Relaxed structures from a DFT study of a Ge dangling bond (backed by three Si) near the interface of SiO2 on relaxed Si0.75Ge0.25(001)

They can include metastable forms and reference structures, such as a clean host or a free molecule. Learned potentials proposed many of the starting structures, and made any amorphous part.

A reaction's end (FGe24H4O72Si112, net moment 1 μB), relaxed in r2SCAN:
213
Lattice="10.9898 0 0 0 10.9898 0 0.0872 0.6446 30.3031" pbc="T T T"
H 2.71 8.327 0.013
O 10.583 5.244 0.126
O 10.935 0.373 0.293
O 5.327 9.144 0.402
O 3.525 10.962 0.383
Ge 1.705 7.309 0.539
Ge 6.607 1.257 0.561
Si 4.677 4.712 0.706
Si 6.567 6.258 0.719
Si 0.965 1.54 0.837
Si 9.872 10.204 0.771
Si 9.481 4.337 0.903
Si 5.783 8.245 1.703
Si 2.748 0.405 1.798
Si 2.867 5.707 1.89
Si 0.104 8.503 1.921
Si 8.211 0.235 2.03
Si 5.582 2.927 1.957
Si 10.829 2.967 2.198
Si 8.195 5.656 2.265
Si 4.214 7.116 3.223
Si 1.54 9.829 3.231
Si 4.145 1.611 3.273
Si 1.445 4.341 3.272
Si 9.682 7.149 3.316
Si 6.946 9.684 3.255
Si 9.528 1.553 3.488
Si 6.917 4.165 3.486
Ge 5.509 0.12 4.601
Si 2.862 8.463 4.636
Ge 0.068 0.14 4.668
Si 2.795 2.971 4.665
Ge 0.05 5.703 4.67
Ge 5.494 5.662 4.687
Si 8.333 8.459 4.714
Si 8.272 2.909 4.888
Ge 6.868 1.49 6.139
Ge 1.433 1.586 6.074
Si 4.124 4.302 6.102
Si 9.68 4.323 6.125
Ge 1.461 7.102 6.061
Ge 6.942 7.056 6.077
Si 4.162 9.793 6.074
Si 9.679 9.789 6.112
Si 2.812 0.176 7.449
Si 5.537 8.445 7.441
Si 0.048 2.949 7.47
Si 5.497 2.93 7.469
Si 2.789 5.683 7.463
Si 8.306 5.675 7.479
Si 0.052 8.437 7.475
Si 8.312 11.142 7.485
Si 4.14 1.568 8.826
Si 9.661 1.571 8.814
Si 1.431 4.298 8.815
Si 6.928 4.276 8.805
Si 4.16 7.074 8.794
Si 9.651 7.069 8.824
Si 1.447 9.794 8.819
Si 6.926 9.78 8.811
Si 8.313 2.936 10.18
Si 2.804 2.955 10.183
Ge 11.006 5.645 10.189
Ge 5.52 5.664 10.166
Si 2.819 8.433 10.187
Si 8.282 8.44 10.176
Ge 0.051 11.17 10.2
Ge 5.541 11.169 10.192
Ge 1.454 1.605 11.618
Ge 6.951 1.591 11.614
Si 4.148 4.297 11.577
Si 9.641 4.271 11.602
Ge 1.437 7.032 11.582
Ge 6.912 7.067 11.584
Si 4.172 9.785 11.581
Si 9.63 9.783 11.555
Si 8.28 5.655 12.938
Si 10.973 8.398 12.889
Si 2.859 11.179 12.948
Si 0.044 2.97 13.008
Si 5.55 3.01 12.958
Si 2.786 5.612 12.983
Si 5.505 8.423 12.977
Si 8.331 11.156 12.969
Si 1.378 9.783 14.139
Si 4.254 1.599 14.296
Si 9.658 1.595 14.33
Si 4.082 7.048 14.31
Si 9.655 6.984 14.283
Si 6.97 9.743 14.288
Si 1.441 4.274 14.43
Si 6.875 4.409 14.358
Si 8.286 3.022 15.629
Si 2.645 8.421 15.564
Si 8.338 8.376 15.648
Ge 0.077 11.141 15.633
Si 2.825 2.828 15.744
Ge 5.678 11.174 15.657
Ge 0.063 5.728 15.81
Ge 5.466 5.814 15.793
Ge 3.749 10.147 16.706
Si 2.01 0.822 16.842
Si 10.118 9.341 16.847
Si 7.108 1.584 17.002
Si 0.88 7.703 16.971
Si 4.197 4.239 17.078
Si 6.889 7.253 17.144
Ge 9.746 4.142 17.177
H 10.753 3.078 17.633
O 8.353 0.969 17.912
O 7.524 6.121 18.122
O 3.264 5.072 18.192
O 6.317 8.398 18.19
H 3.939 9.745 18.158
Si 5.463 2.628 18.268
O 9.724 9.766 18.4
O 1.837 0.677 18.508
O 1.109 7.599 18.624
O 4.338 1.504 18.689
Si 8.731 5.419 18.931
Si 8.833 10.94 19.067
O 0.858 5.114 19.325
Si 2.893 1.509 19.418
O 2.225 2.96 19.395
Si 2.352 4.536 19.422
O 9.749 6.589 19.443
O 6.084 3.145 19.674
Si 0.36 6.615 19.669
Si 6.459 9.066 19.661
O 7.474 10.317 19.687
O 9.715 0.713 20.209
O 5.007 9.59 20.187
O 8.075 4.735 20.256
Si 6.618 4.217 20.738
O 5.535 5.413 20.832
O 6.998 7.998 20.772
O 3.132 1.062 20.94
O 2.963 4.92 20.859
O 3.788 7.384 20.883
O 0.744 6.933 21.201
Si 4.11 5.892 21.409
Si 4.193 8.861 21.393
Si 10.262 11.286 21.678
O 2.87 9.652 21.85
O 9.943 9.709 21.825
O 0.852 0.472 21.957
O 6.759 3.46 22.147
Si 2.439 11.197 22.115
Si 6.741 8.03 22.377
O 5.266 8.682 22.62
O 9.447 1.103 22.818
Si 0.443 6.649 22.759
O 6.867 6.533 22.946
O 4.055 5.848 23.018
O 10.936 5.153 23.138
Si 9.447 8.937 23.145
O 10.132 7.501 23.162
O 7.838 8.918 23.153
O 2.982 0.602 23.58
O 1.764 6.994 23.635
O 4.983 2.245 23.739
Si 6.337 3.101 23.659
Si 9.05 1.837 24.193
Si 3.111 6.321 24.248
O 7.488 2.16 24.264
O 9.919 3.163 24.345
Si 10.045 4.756 24.437
Si 7.05 5.869 24.412
O 6.203 4.489 24.487
O 8.604 5.477 24.549
O 9.934 9.638 24.483
Si 3.934 1.393 24.625
O 2.77 5.023 25.131
O 3.906 7.388 25.163
O 3.015 2.437 25.438
O 9.312 0.927 25.519
O 6.508 6.943 25.507
O 4.67 11.424 25.713
O 10.832 5.137 25.788
Si 10.078 10.514 25.788
O 0.664 10.752 26.009
Si 3.15 3.862 26.174
Si 5.143 7.515 26.212
O 5.245 9.059 26.686
O 4.6 4.064 26.848
H 8.209 1.4 26.857
Si 4.505 10.467 27.027
O 9.418 9.811 27.085
O 2.915 10.23 27.247
O 2.16 3.892 27.423
Si 10.571 5.08 27.374
Si 1.457 10.863 27.417
O 4.883 6.596 27.517
F 7.642 1.653 27.557
O 9.073 5.588 27.725
O 1.436 1.414 27.841
O 10.725 3.558 27.958
Si 5.134 5.063 28
O 0.657 6.107 28.039
O 6.691 4.674 28.135
Si 1.205 2.937 28.28
O 5.04 11.1 28.431
Si 10.063 9.518 28.543
O 0.634 9.99 28.502
Si 7.943 5.371 28.857
O 10.083 7.968 28.94
O 4.416 4.91 29.446
Si 0.291 6.95 29.379
O 7.397 6.769 29.522
O 9.257 10.323 29.681
O 1.565 3.046 29.844
O 8.543 4.412 30.04
Si 5.084 11.246 30.064

A reaction's end (FGe24H4O72Si112, net moment 1 μB), relaxed in r2SCAN:
213
Lattice="10.9898 0 0 0 10.9898 0 0.0872 0.6446 30.3031" pbc="T T T"
H 2.728 8.341 0.032
O 10.635 5.246 0.146
O 10.92 0.372 0.306
O 5.25 9.11 0.443
O 3.476 10.947 0.38
Ge 1.724 7.319 0.545
Ge 6.585 1.157 0.585
Si 4.688 4.728 0.697
Si 6.575 6.276 0.724
Si 0.951 1.544 0.835
Si 9.872 10.192 0.78
Si 9.496 4.377 0.911
Si 5.764 8.228 1.735
Si 2.728 0.406 1.808
Si 5.608 2.942 1.927
Si 2.875 5.706 1.893
Si 0.116 8.503 1.927
Si 8.23 0.2 2.074
Si 10.822 2.975 2.196
Si 8.207 5.685 2.273
Si 4.212 7.101 3.246
Si 1.541 9.829 3.244
Si 4.166 1.611 3.252
Si 1.45 4.337 3.268
Si 9.696 7.161 3.33
Si 6.941 9.664 3.28
Si 9.54 1.556 3.5
Si 6.937 4.171 3.477
Ge 5.51 0.12 4.608
Si 2.863 8.461 4.648
Ge 0.076 0.142 4.68
Si 2.815 2.97 4.653
Ge 0.06 5.701 4.673
Ge 5.507 5.652 4.694
Si 8.342 8.457 4.733
Si 8.278 2.913 4.891
Ge 6.874 1.492 6.14
Ge 1.453 1.586 6.071
Si 4.134 4.297 6.105
Si 9.688 4.323 6.128
Ge 6.952 7.048 6.087
Ge 1.464 7.1 6.07
Si 4.166 9.79 6.081
Si 9.685 9.793 6.124
Si 5.544 8.442 7.445
Si 2.819 0.174 7.455
Si 0.062 2.948 7.467
Si 5.502 2.926 7.475
Si 2.797 5.679 7.465
Si 8.315 5.67 7.487
Si 0.056 8.435 7.482
Si 8.317 11.145 7.491
Si 4.147 1.564 8.832
Si 9.672 1.572 8.814
Si 1.439 4.296 8.818
Si 6.935 4.272 8.809
Si 4.167 7.071 8.797
Si 9.657 7.066 8.83
Si 1.453 9.792 8.823
Si 6.932 9.778 8.815
Si 8.322 2.934 10.182
Si 2.81 2.952 10.186
Ge 11.013 5.642 10.192
Ge 5.526 5.66 10.169
Si 2.825 8.429 10.19
Si 8.287 8.438 10.18
Ge 0.056 11.167 10.203
Ge 5.548 11.165 10.197
Ge 1.459 1.602 11.62
Ge 6.959 1.587 11.615
Si 4.154 4.294 11.579
Si 9.648 4.268 11.604
Ge 1.444 7.029 11.584
Ge 6.917 7.064 11.587
Si 4.178 9.781 11.583
Si 9.635 9.78 11.558
Si 8.285 5.652 12.939
Si 10.978 8.394 12.891
Si 2.864 11.175 12.949
Si 0.049 2.966 13.01
Si 5.556 3.006 12.958
Si 2.791 5.608 12.985
Si 5.509 8.42 12.979
Si 8.337 11.153 12.971
Si 1.383 9.779 14.141
Si 4.26 1.594 14.295
Si 9.664 1.591 14.333
Si 4.087 7.044 14.31
Si 9.659 6.98 14.285
Si 6.974 9.74 14.288
Si 1.445 4.27 14.432
Si 6.881 4.404 14.358
Si 8.291 3.017 15.629
Si 2.649 8.416 15.564
Si 8.342 8.372 15.647
Ge 0.082 11.136 15.636
Si 2.828 2.822 15.743
Ge 5.682 11.17 15.657
Ge 0.066 5.722 15.813
Ge 5.471 5.809 15.79
Ge 3.754 10.142 16.705
Si 2.015 0.816 16.843
Si 10.121 9.336 16.849
Si 7.113 1.579 17.002
Si 0.883 7.698 16.97
Si 4.201 4.234 17.073
Si 6.89 7.249 17.141
Ge 9.748 4.135 17.18
H 10.754 3.07 17.632
O 8.357 0.96 17.908
O 7.526 6.116 18.116
O 3.269 5.07 18.183
O 6.315 8.393 18.185
H 3.945 9.74 18.156
Si 5.466 2.625 18.265
O 9.726 9.758 18.401
O 1.845 0.669 18.508
O 1.112 7.594 18.622
O 4.344 1.496 18.684
Si 8.729 5.415 18.932
Si 8.834 10.932 19.068
O 0.859 5.105 19.306
Si 2.901 1.505 19.416
O 2.233 2.955 19.38
Si 2.355 4.531 19.41
O 9.751 6.583 19.437
O 6.08 3.153 19.669
Si 0.362 6.604 19.663
Si 6.456 9.06 19.657
O 7.472 10.309 19.682
O 9.713 0.708 20.207
O 5.002 9.586 20.179
O 8.069 4.738 20.257
Si 6.61 4.222 20.738
O 2.961 4.916 20.848
O 5.527 5.418 20.831
O 6.99 7.99 20.766
O 3.143 1.067 20.94
O 3.776 7.385 20.876
O 0.75 6.909 21.194
Si 4.1 5.893 21.404
Si 4.186 8.86 21.386
Si 10.261 11.301 21.684
O 2.867 9.657 21.843
O 0.857 0.485 21.941
O 9.946 9.727 21.852
O 6.745 3.46 22.144
Si 2.438 11.203 22.11
Si 6.734 8.027 22.373
O 5.257 8.678 22.613
O 9.458 1.141 22.808
Si 0.424 6.639 22.75
O 6.857 6.532 22.947
O 4.034 5.85 23.013
O 10.923 5.145 23.142
O 10.1 7.485 23.114
O 7.825 8.924 23.14
Si 9.435 8.93 23.151
O 2.975 0.605 23.579
O 1.74 6.995 23.633
O 4.983 2.238 23.743
Si 6.339 3.093 23.659
Si 9.056 1.831 24.213
O 7.49 2.15 24.248
Si 3.091 6.331 24.242
O 9.906 3.171 24.382
Si 10.035 4.761 24.449
Si 7.04 5.868 24.413
O 6.202 4.483 24.485
O 9.915 9.563 24.523
Si 3.922 1.399 24.625
O 8.597 5.491 24.561
O 2.766 5.042 25.143
O 3.888 7.41 25.143
O 3.008 2.454 25.428
O 9.343 0.901 25.492
O 6.485 6.94 25.506
O 4.637 11.429 25.728
O 10.83 5.164 25.79
Si 10.058 10.492 25.798
O 0.655 10.693 26.02
Si 3.145 3.872 26.175
Si 5.119 7.523 26.197
O 5.227 9.065 26.679
H 6.835 2.033 26.943
O 4.598 4.07 26.852
Si 4.481 10.463 27.032
O 9.402 9.795 27.106
O 2.899 10.233 27.285
O 2.157 3.89 27.426
Si 10.574 5.109 27.376
Si 1.43 10.856 27.426
O 4.84 6.611 27.504
O 9.083 5.634 27.732
O 1.394 1.418 27.816
O 10.717 3.591 27.968
Si 5.128 5.087 27.989
O 0.669 6.13 28.04
O 6.695 4.741 28.115
Si 1.187 2.94 28.272
O 5.039 11.079 28.444
O 0.615 10.003 28.534
Si 10.048 9.516 28.56
Si 7.942 5.428 28.855
O 10.086 7.97 28.979
F 7.473 2.193 29.374
O 4.423 4.925 29.442
Si 0.311 6.961 29.387
O 7.384 6.826 29.518
O 9.236 10.312 29.704
O 1.56 3.029 29.836
O 8.537 4.499 30.058
Si 5.026 11.197 30.076

A reaction's end (FGe24H3O72Si112), relaxed in r2SCAN:
212
Lattice="10.9898 0 0 0 10.9898 0 0.0872 0.6446 30.3031" pbc="T T T"
H 2.726 8.34 0.026
O 10.633 5.242 0.139
O 10.923 0.372 0.3
O 5.249 9.108 0.437
O 3.474 10.944 0.377
Ge 1.723 7.318 0.541
Ge 6.581 1.16 0.573
Si 4.687 4.726 0.692
Si 6.574 6.274 0.72
Si 0.952 1.544 0.831
Si 9.873 10.193 0.773
Si 9.495 4.374 0.906
Si 5.764 8.228 1.729
Si 2.727 0.406 1.805
Si 5.607 2.942 1.923
Si 2.875 5.706 1.888
Si 0.116 8.504 1.922
Si 8.23 0.205 2.063
Si 10.822 2.974 2.191
Si 8.207 5.684 2.268
Si 4.165 1.612 3.249
Si 4.212 7.102 3.241
Si 1.54 9.83 3.24
Si 1.45 4.338 3.264
Si 9.695 7.162 3.325
Si 6.941 9.669 3.271
Si 9.539 1.557 3.494
Si 6.936 4.172 3.473
Ge 5.51 0.121 4.603
Si 2.814 2.972 4.649
Si 2.863 8.462 4.643
Ge 0.074 0.143 4.676
Ge 0.059 5.702 4.669
Ge 5.507 5.653 4.69
Si 8.341 8.461 4.726
Si 8.278 2.913 4.887
Ge 6.873 1.494 6.137
Ge 1.452 1.588 6.067
Si 4.133 4.299 6.101
Si 9.687 4.325 6.124
Ge 1.463 7.102 6.066
Ge 6.951 7.052 6.082
Si 4.165 9.792 6.077
Si 9.683 9.795 6.12
Si 5.544 8.445 7.441
Si 2.818 0.177 7.451
Si 5.502 2.929 7.471
Si 0.061 2.951 7.464
Si 2.796 5.682 7.461
Si 8.314 5.673 7.482
Si 0.055 8.438 7.479
Si 8.316 11.148 7.487
Si 4.146 1.567 8.829
Si 9.671 1.575 8.811
Si 1.438 4.299 8.815
Si 6.934 4.276 8.806
Si 4.166 7.074 8.793
Si 9.656 7.069 8.827
Si 1.452 9.795 8.82
Si 6.931 9.781 8.812
Si 8.322 2.938 10.179
Si 2.809 2.955 10.183
Ge 11.013 5.645 10.189
Ge 5.525 5.664 10.166
Si 2.824 8.432 10.187
Si 8.286 8.441 10.177
Ge 0.055 11.17 10.2
Ge 5.547 11.168 10.194
Ge 1.458 1.606 11.618
Ge 6.958 1.591 11.612
Si 4.153 4.297 11.576
Si 9.647 4.271 11.602
Ge 1.443 7.032 11.582
Ge 6.917 7.068 11.585
Si 4.177 9.784 11.581
Si 9.634 9.784 11.555
Si 8.285 5.655 12.937
Si 10.977 8.397 12.889
Si 2.863 11.178 12.947
Si 0.048 2.97 13.008
Si 5.555 3.01 12.956
Si 2.79 5.611 12.983
Si 5.509 8.423 12.977
Si 8.336 11.156 12.969
Si 1.382 9.783 14.139
Si 4.259 1.598 14.294
Si 9.663 1.594 14.331
Si 4.086 7.047 14.309
Si 9.659 6.984 14.283
Si 6.974 9.743 14.287
Si 1.445 4.273 14.43
Si 6.881 4.408 14.356
Si 8.29 3.02 15.628
Si 2.648 8.419 15.563
Si 8.342 8.376 15.647
Ge 0.081 11.139 15.634
Si 2.829 2.825 15.741
Ge 5.682 11.174 15.656
Ge 0.065 5.725 15.811
Ge 5.471 5.812 15.789
Ge 3.753 10.144 16.703
Si 2.015 0.819 16.841
Si 10.121 9.34 16.849
Si 7.112 1.583 17.003
Si 0.883 7.701 16.969
Si 4.202 4.235 17.073
Si 6.89 7.252 17.142
Ge 9.748 4.139 17.178
H 10.755 3.074 17.631
O 8.358 0.964 17.909
O 7.525 6.119 18.116
O 3.27 5.073 18.182
O 6.315 8.396 18.185
H 3.944 9.741 18.154
Si 5.466 2.626 18.268
O 9.727 9.764 18.401
O 1.844 0.672 18.506
O 1.111 7.597 18.621
O 4.344 1.497 18.687
Si 8.729 5.417 18.931
Si 8.835 10.937 19.069
O 0.859 5.108 19.305
Si 2.899 1.507 19.416
O 2.233 2.958 19.377
Si 2.355 4.534 19.409
O 9.751 6.586 19.436
O 6.08 3.152 19.672
Si 0.362 6.607 19.662
Si 6.455 9.065 19.656
O 7.472 10.313 19.681
O 9.713 0.713 20.209
O 5.002 9.591 20.178
O 8.07 4.739 20.256
Si 6.614 4.219 20.742
O 2.961 4.918 20.846
O 5.529 5.414 20.84
O 6.989 7.995 20.767
O 3.135 1.069 20.941
O 3.781 7.386 20.872
O 0.75 6.911 21.193
Si 4.1 5.895 21.404
Si 4.184 8.863 21.384
Si 10.255 11.306 21.688
O 2.862 9.657 21.839
O 9.941 9.731 21.848
O 0.851 0.488 21.951
O 6.758 3.455 22.146
Si 2.433 11.202 22.112
Si 6.731 8.033 22.373
O 5.255 8.683 22.612
Si 0.419 6.64 22.749
O 9.444 1.142 22.81
O 6.857 6.538 22.946
O 4.028 5.856 23.013
O 10.919 5.146 23.139
O 10.092 7.484 23.106
O 7.822 8.93 23.142
Si 9.432 8.932 23.148
O 2.979 0.6 23.579
O 1.732 6.999 23.635
O 4.985 2.237 23.737
Si 6.34 3.095 23.66
Si 9.052 1.833 24.218
Si 3.086 6.337 24.242
O 7.487 2.161 24.273
O 9.908 3.17 24.381
Si 10.032 4.76 24.446
Si 7.037 5.871 24.411
O 6.192 4.489 24.479
O 9.922 9.564 24.516
Si 3.924 1.401 24.621
O 8.592 5.487 24.559
O 2.764 5.048 25.144
O 3.884 7.417 25.14
O 3.006 2.459 25.418
O 9.342 0.899 25.493
O 6.483 6.943 25.503
O 4.643 11.44 25.731
O 10.829 5.166 25.786
Si 10.059 10.49 25.794
O 0.656 10.694 26.016
Si 3.146 3.873 26.17
Si 5.116 7.526 26.194
O 5.227 9.067 26.676
O 4.6 4.067 26.846
Si 4.482 10.466 27.029
O 9.405 9.789 27.1
O 2.9 10.235 27.279
O 2.159 3.89 27.423
Si 10.575 5.11 27.372
Si 1.432 10.857 27.422
O 4.836 6.61 27.498
O 9.085 5.635 27.731
O 1.395 1.419 27.811
O 10.719 3.591 27.963
Si 5.129 5.086 27.981
O 0.671 6.131 28.035
O 6.697 4.742 28.102
Si 1.189 2.94 28.267
O 5.04 11.082 28.441
O 0.617 10.002 28.529
Si 10.05 9.515 28.555
Si 7.942 5.425 28.849
O 10.087 7.97 28.977
F 7.439 2.201 29.349
O 4.427 4.922 29.436
Si 0.311 6.96 29.383
O 7.384 6.822 29.515
O 9.237 10.314 29.697
O 1.561 3.03 29.832
O 8.535 4.494 30.053
Si 5.025 11.196 30.073

A reaction's end (FGe24H4O72Si112, net moment 1 μB), relaxed in HSE06:
213
Lattice="10.9898 0 0 0 10.9898 0 0.0872 0.6446 30.3031" pbc="T T T"
H 2.701 8.321 0.028
O 10.558 5.266 0.151
O 10.931 0.358 0.325
O 5.325 9.131 0.416
O 3.528 10.945 0.409
Ge 6.601 1.246 0.577
Ge 1.696 7.304 0.557
Si 4.676 4.72 0.732
Si 0.964 1.529 0.839
Si 6.568 6.254 0.754
Si 9.87 10.192 0.798
Si 9.474 4.342 0.927
Si 5.78 8.242 1.722
Si 2.744 0.402 1.811
Si 2.863 5.709 1.911
Si 0.101 8.497 1.945
Si 8.209 0.23 2.047
Si 5.577 2.924 1.968
Si 10.835 2.966 2.199
Si 8.193 5.652 2.296
Si 4.208 7.121 3.235
Si 1.539 9.829 3.244
Si 4.14 1.614 3.283
Si 1.445 4.338 3.284
Si 9.678 7.149 3.337
Si 6.945 9.681 3.269
Si 9.528 1.558 3.492
Si 6.91 4.157 3.499
Ge 5.506 0.121 4.605
Si 2.86 8.467 4.648
Ge 0.064 0.142 4.673
Si 2.793 2.971 4.676
Ge 0.048 5.699 4.68
Ge 5.489 5.662 4.692
Si 8.33 8.46 4.728
Si 8.273 2.908 4.896
Ge 6.867 1.488 6.143
Ge 1.431 1.585 6.081
Si 4.121 4.303 6.108
Si 9.677 4.322 6.132
Ge 1.46 7.103 6.069
Ge 6.939 7.053 6.085
Si 4.161 9.795 6.082
Si 9.677 9.791 6.118
Si 5.534 8.446 7.444
Si 2.811 0.177 7.453
Si 5.496 2.932 7.47
Si 0.046 2.95 7.475
Si 2.789 5.683 7.468
Si 8.306 5.673 7.484
Si 0.049 8.439 7.478
Si 8.312 11.142 7.489
Si 4.138 1.571 8.826
Si 9.659 1.573 8.814
Si 1.431 4.298 8.816
Si 6.928 4.275 8.805
Si 4.157 7.077 8.795
Si 9.649 7.071 8.823
Si 1.447 9.794 8.819
Si 6.926 9.779 8.811
Si 8.313 2.938 10.177
Si 2.804 2.957 10.18
Ge 11.005 5.647 10.186
Ge 5.519 5.665 10.162
Si 2.818 8.435 10.185
Si 8.281 8.441 10.174
Ge 0.051 11.171 10.197
Ge 5.541 11.171 10.188
Si 9.63 9.783 11.548
Ge 1.455 1.606 11.616
Ge 6.951 1.592 11.609
Si 4.148 4.299 11.571
Si 9.639 4.272 11.596
Ge 1.438 7.034 11.579
Ge 6.91 7.068 11.583
Si 4.171 9.787 11.576
Si 5.549 3.013 12.948
Si 8.28 5.654 12.932
Si 10.972 8.401 12.882
Si 2.862 11.178 12.944
Si 0.042 2.975 12.999
Si 2.788 5.613 12.976
Si 5.501 8.427 12.972
Si 8.333 11.156 12.958
Si 1.379 9.782 14.13
Si 4.255 1.602 14.285
Si 9.657 1.597 14.315
Si 6.876 4.406 14.348
Si 9.653 6.988 14.271
Si 4.079 7.053 14.303
Si 6.972 9.745 14.274
Si 1.44 4.278 14.417
Si 8.289 3.019 15.616
Si 2.639 8.422 15.557
Si 8.339 8.38 15.632
Ge 0.081 11.146 15.613
Ge 5.683 11.18 15.641
Si 2.824 2.833 15.723
Ge 0.06 5.732 15.794
Ge 5.469 5.815 15.777
Ge 3.751 10.153 16.686
Si 2.016 0.83 16.82
Si 10.119 9.35 16.828
Si 7.11 1.588 16.994
Si 0.87 7.705 16.963
Si 4.194 4.238 17.057
Si 6.897 7.248 17.127
Ge 9.757 4.133 17.158
H 10.767 3.069 17.608
O 8.339 0.979 17.924
O 7.548 6.115 18.085
H 3.944 9.753 18.14
Si 5.455 2.631 18.244
O 3.27 5.065 18.177
O 6.324 8.382 18.18
O 9.725 9.783 18.375
O 1.84 0.694 18.483
O 1.087 7.591 18.614
O 4.334 1.501 18.651
Si 8.733 5.401 18.912
Si 8.832 10.939 19.062
O 0.869 5.108 19.31
Si 2.9 1.511 19.396
O 2.243 2.963 19.393
Si 2.364 4.537 19.41
O 9.748 6.56 19.446
Si 6.465 9.051 19.648
O 6.048 3.155 19.656
Si 0.356 6.599 19.663
O 7.482 10.295 19.675
O 9.711 0.701 20.212
O 8.059 4.713 20.222
O 5.013 9.576 20.166
Si 6.607 4.204 20.723
O 2.971 4.931 20.843
O 6.995 7.987 20.762
O 3.154 1.06 20.913
O 5.537 5.405 20.855
O 3.8 7.386 20.896
O 0.735 6.911 21.197
Si 4.112 5.892 21.416
Si 4.208 8.866 21.386
Si 10.286 11.297 21.676
O 2.893 9.666 21.844
O 0.878 0.49 21.925
O 9.98 9.727 21.855
O 6.763 3.432 22.121
Si 2.46 11.21 22.097
Si 6.747 8.037 22.366
O 5.281 8.7 22.609
O 9.498 1.127 22.821
Si 0.439 6.649 22.759
O 4.037 5.843 23.022
O 6.865 6.549 22.953
O 7.847 8.929 23.121
O 10.929 5.162 23.155
O 10.138 7.511 23.158
Si 9.452 8.943 23.151
O 2.992 0.623 23.564
Si 6.358 3.086 23.638
O 1.759 6.995 23.633
O 5.018 2.215 23.734
Si 9.079 1.845 24.195
O 7.517 2.158 24.241
Si 3.1 6.323 24.253
O 9.93 3.177 24.373
Si 7.043 5.867 24.407
O 6.215 4.476 24.456
Si 10.039 4.77 24.455
O 9.89 9.614 24.517
Si 3.948 1.394 24.619
O 8.598 5.485 24.551
O 2.76 5.034 25.144
O 3.899 7.386 25.167
O 3.049 2.459 25.421
O 9.327 0.932 25.519
O 6.49 6.926 25.508
O 4.654 11.421 25.721
O 10.809 5.161 25.809
Si 10.065 10.509 25.802
O 0.657 10.714 26.008
Si 3.153 3.871 26.178
Si 5.135 7.515 26.213
O 5.239 9.061 26.678
H 8.225 1.423 26.862
O 4.591 4.096 26.868
Si 4.495 10.462 27.032
O 9.405 9.835 27.111
O 2.909 10.224 27.253
O 2.153 3.871 27.418
Si 10.559 5.077 27.394
Si 1.448 10.848 27.413
O 4.883 6.615 27.53
F 7.667 1.684 27.559
O 1.413 1.403 27.812
O 9.065 5.58 27.759
O 10.719 3.55 27.953
Si 5.126 5.087 28.023
O 0.649 6.088 28.068
O 6.678 4.687 28.169
Si 1.194 2.92 28.269
O 5.029 11.082 28.444
O 0.63 9.991 28.51
Si 10.062 9.522 28.557
Si 7.935 5.372 28.89
O 10.086 7.969 28.928
Si 0.278 6.949 29.392
O 4.41 4.943 29.468
O 7.395 6.767 29.56
O 9.263 10.308 29.709
O 1.553 3.012 29.831
O 8.533 4.413 30.07
Si 5.078 11.228 30.078
